Simulation summary

## Si, Pt-Na pair (Pt<sub>Si</sub>–Na<sub>i</sub>), net magnetization 1 μB (q = 0), 0 μB (q = -1)
r2SCAN + one-dimensional multiphonon theory with HSE06 coupling results
remark: the spin is unsure; from an extrapolated curve; other routes probably dominate; such values missed their lab check badly, and real capture can be far faster
direct multiphonon capture cross-section at 300 K (hole capture at charge -1): 6.7e-22 cm²

## m-HfO<sub>2</sub>, O-site Br, at the O site with 3 Hf neighbors (average distance 2.08 Å), spin moment 0 μB in the +3 charge state and 1 μB in the +2 charge state
HISS + one-dimensional multiphonon theory with HSE06 coupling results
remark: it has rearranged away from the named sites; a lower electronic state was found; one charge is never the lowest (negative U); from an extrapolated curve; other routes probably dominate; such values missed their lab check badly, and real capture can be far faster
direct multiphonon capture cross-section at 300 K (electron capture at charge +3): 5.9e-16 cm²